Within r2SCAN+rVV10, niobium (Nb) is found to have a calculated density of 8.64 g/cm^3, a cohesive energy (E_coh) of 6.77 eV per atom and an electronic DOS g(E_F) of 1.401 per eV per atom. When it is measured, the density is 8.58 g/cm³ (298 K, from structural data) and the cohesive energy is 7.71 eV per atom (heat of sublimation).
Within r²SCAN, Ba₂ErSbO₆ [Fm3̄m] is found to have a calculated density of 7.40 g/cm^3 and a ΔE vs. competing phases of -118 meV/atom.